First-principles data

Within PBEsol + Landauer transport, Ti solute at the (20-21)[1-210] STGB in hcp Ru (taking the place of ruthenium atoms, 4.18 solute atoms per square nanometre) (remark: the same calculation in r2SCAN missed its lab check on pure metals' clean boundaries; may not be converged) is found to have a change in specific resistance relative to the clean grain boundary of 0.164 fΩ m², an areal resistance of 0.636 fΩ m², a mean electron reflection probability of 48.7 % and a Landauer G/A of 0.7662 ×10¹⁵ S/m².
the N impurity in the coherent twin boundary (Σ3 [1-10](111) symmetric tilt) of FCC Cu (interstitial solute, areal density 3.01 nm⁻²) was studied in r²SCAN + Landauer transport (remark: this method missed its lab check on pure metals' clean boundaries; may not be converged), where its change in specific resistance relative to the clean grain boundary equals 0.506 fΩ m², its areal resistance equals 0.531 fΩ m², its mean electron reflection probability equals 37.2 % and its Landauer G/A equals 0.7006 ×10¹⁵ S/m².